At the r2SCAN+rVV10 level, the (02-21) trigonal Bi2In surface (P-3m1, trigonal) shows an E_surf of 0.52 J m⁻².
According to G0W0 from r2SCAN, with spin-orbit coupling where it matters, averaged at 300 K, over all directions, tetragonal Ga2SiPo (I-42d, tetragonal) (start: r²SCAN, carriers: holes) has a G₀W₀ mean hole effective mass mh* of 0.26 m_e.